Within HSE, P on Si's site near the interface of SiO2 on Si0.75Ge0.25(001) strained to Si (1.1 Å into the amorphous SiO2 from interface 1, at a site bonded to 4 O, Fermi level at the VBM of Si0.75Ge0.25, against black P and Si) (remark: one site in one model; not checked against measurements) is found to have a ΔEf, charge state +1 of 2.94 eV, a ΔEf, charge state 0 of 4.68 eV and a ΔEf, charge state -1 of 4.78 eV. the SnCl3 + SiCl4 abstraction channel of the gas-phase SnCl4 + SiCl3 reaction was studied in transition-state theory with Eckart tunneling on ωB97M-V//ωB97X-D3(BJ), where its high-pressure-limit log₁₀(reaction efficiency per collision) at 100 °C equals -5.9, its high-pressure-limit log₁₀(reaction efficiency per collision) at 200 °C equals -5.6, its high-pressure-limit log₁₀(reaction efficiency per collision) at 300 °C equals -5.4 and its high-pressure-limit log₁₀(reaction efficiency per collision) at 400 °C equals -5.3. H transfer from adsorbed CH3CH(CH3)OH to the surface, leaving adsorbed CH3C(CH3)OH, on Ru(0001) already bearing 1.9 MeCp ligands per square nanometer (in-plane cell area 1.59 nm²) was studied in RPBE//rev-vdW-DF2 (remark: the clean surface's cell may differ in width), where its transition-state destabilization relative to the clean surface, both energies referenced to the gas (positive = less stable) equals 0.37 eV. Within PBE0-D3(BJ) on r²SCAN+rVV10 geometries, one Ar atom in amorphous MgAl2O4 (remark: not checked against measurements; a learned potential made the glass) is found to have an insertion energy at the most favorable site (from the gas phase, negative when bound, median across 5 cells) of 1.39 eV. Within HSE, Y-doped polar orthorhombic HfO2 (Pca2₁) with Y on 6.25% of cation sites, compensating vacancies on 1.56% of O sites, and the dopants filling adjacent cation planes normal to b in turn (variable-cell relaxation to zero stress, Hf30Y2O63 supercell) (remark: not checked against measurements) is found to have a BH of 208 GPa and a shear modulus G (VRH) of 108 GPa. a near-interface oxygen vacancy in the Al2O3/Ga-terminated GaAs(001) stack (0.1 Å into the amorphous Al2O3 from interface 2, the lower cation-terminated (001) face of GaAs against Al2O3, at a site bonded to 1 Al + 2 Ga) was studied in HSE (remark: one site in one model; one charge is only metastable; the glass itself may hold the carrier; this method missed its lab check; includes rebonding), where its optical (vertical) defect level for charge -1 → 0, referenced to the valence band edge of GaAs equals 0.92 eV, its reorganisation energy released in charge state 0 after vertical charge transition from -1 equals 0.62 eV and its configuration coordinate displacement ΔQ for the 0/-1 transition equals 21.1 amu^½ Å. Within rev-vdW-DF2//r²SCAN+rVV10, the etch step *ZrF2 + HCl(g) → *ZrF2-Cl + H (on 1 O) (HCl splitting its H-Cl bond) on fluorinated monoclinic ZrO2(001), with 7.5 bridging F per nm² (1.07 nm² cell) (remark: not checked against measurements) is found to have an energy of reaction (infinitely separated reactants to product) of -1.09 eV. An As-vacancy complex (AsGe–VGe) in diamond-cubic germanium (space group Fd-3m) (at the measured lattice, charge 0, spin 1/2, about Cs symmetry, nucleus: Ge with 4 Ge at 2.45 to 2.46 Å, 4.18 Å from the atom with the most spin) was studied in HSE (remark: probably depends on the cell's size; sensitive to the k-mesh; rough, as it's sensitive to the k-mesh; the isotropic part lacks core polarization), where its ⁷³Ge hyperfine principal value A1 (ordered by increasing magnitude) equals -4.33 MHz, its intermediate-magnitude principal value of the ⁷³Ge hyperfine tensor equals -4.45 MHz and its germanium-73 hyperfine interaction along the principal axis of strongest coupling equals -10.6 MHz. Within r²SCAN-D4//ωB97X-D3(BJ), an intermediate in the gas-phase formation of Ru(CH2CHCH2)2(SiH3)2 from Ru(CH2CHCH2)2 and Si2H6 via oxidative addition (spin multiplicity 1, containing both the breaking and the forming bonds) (remark: not checked against measurements) is found to have an enthalpy relative to the separated reactants at 298 K of -182.7 kJ/mol. Within HSE, a Cr substitutional on Ga (CrGa) in ZB gallium monoarsenide (charge -1, spin 2, about Cs symmetry, nucleus: Ga with 4 As at 2.41 to 2.46 Å, 4.07 Å from the atom with the most spin, mean of 2 alike) (remark: the isotropic part lacks core polarization) is found to have a smallest-magnitude principal value of the ⁶⁹Ga hyperfine tensor of 23.5 MHz, a middle principal value of A(⁶⁹Ga) by magnitude of 23.5 MHz and a ⁶⁹Ga principal hyperfine coupling constant (largest in magnitude) of 25.6 MHz. a shorted capacitor of tetragonal (P4mm) PbTiO3 (001) between Cu(001) electrodes (17 cation planes thick, ending in TiO2, fcc Cu strained to fit the film, abrupt single-domain model, planes counted from the interface that the polarization points away from) was studied in r²SCAN+rVV10 (remark: not checked against measurements; the electrode is strained by up to 8.7%), where its local cation–anion polar displacement normal to the interface at cation plane 13 equals 0.23 Å, its local cation–anion polar displacement normal to the interface at cation plane 14 equals 0.28 Å, its local cation–anion polar displacement normal to the interface at cation plane 15 equals 0.17 Å, its local cation–anion polar displacement normal to the interface at cation plane 16 equals 0.23 Å and its local cation–anion polar displacement normal to the interface at cation plane 17 equals 0.04 Å. Within optB88-vdW//rev-vdW-DF2, the reaction Zr(CH3O)(MeCp)2(CH3)* → Zr(MeCp)2(CH3)* + CH3O* on Al-terminated D023-ZrAl3(110) (remark: this method puts whole depositions too far uphill) is found to have a ΔE_rxn (species adsorbed separately) of -0.52 eV. La on Hf's site next to interstitial Cu in monoclinic HfO2 (space group P21/c) (in its lowest form at each charge) was studied in HSE (remark: the supercell may bias an open shell's anisotropy; not checked against measurements), where its ε(+2/+1) − E_VBM at ΔV/V = -1.5% (hydrostatic) equals 0.890 eV, its ε(+2/+1) − E_VBM at ΔV/V = +1.5% (hydrostatic) equals 0.965 eV, its (+2/+1) charge transition level above the VBM at -2% biaxial strain in the (001) plane equals 0.944 eV, its (+2/+1) charge transition level above the VBM at +2% biaxial strain in the (001) plane equals 0.962 eV, its CTL (+2/+1) referenced to the valence band edge at -1% strain, uniaxial loading along [100] equals 0.922 eV and its CTL (+2/+1) referenced to the valence band edge at +1% strain, uniaxial loading along [100] equals 0.920 eV. lithium fluoride (space group Fm-3m) (shear plane (110), shear direction [1-10], remaining stresses zero) was studied in r²SCAN (remark: past the first instability in r2SCAN), where its ε⊥ (normal to the slip plane) at shear strain γ = 14% equals 2.0 %, its ε⊥ (normal to the slip plane) at shear strain γ = 17.5% equals 2.9 %, its ε⊥ (normal to the slip plane) at shear strain γ = 21% equals 4.1 %, its ε⊥ (normal to the slip plane) at shear strain γ = 24.5% equals 5.4 %, its ε⊥ (normal to the slip plane) at shear strain γ = 28% equals 6.8 % and its ε⊥ (normal to the slip plane) at shear strain γ = 31.5% equals 8.4 %. A substrate-free layer, 0.91 nm thick, parallel to the (112) plane of titanium trialuminide (space group I4/mmm) (TiAl3-type structure, 4 atomic layers, 300 K, conduction along [1-10]) was studied in r²SCAN (remark: not checked against measurements; magnetic here, unlike the bulk, perhaps spuriously; functionals differ widely on its moments), where its ballistic conductance per width G/W at -0.2 eV relative to the Fermi level equals 5.32 G₀/nm, its ballistic conductance per width G/W at -0.1 eV relative to the Fermi level equals 4.35 G₀/nm, its ballistic conductance per width G/W at +0.1 eV relative to the Fermi level equals 4.38 G₀/nm and its ballistic conductance per width G/W at +0.2 eV relative to the Fermi level equals 4.37 G₀/nm. Within r²SCAN, an In substitutional on Al (InAl) in AlGa3P4 (space group P-43m) (alloy with ordered site occupancies) is found to have a Bader charge on In for defect charge state q = 0 of 0.95 e.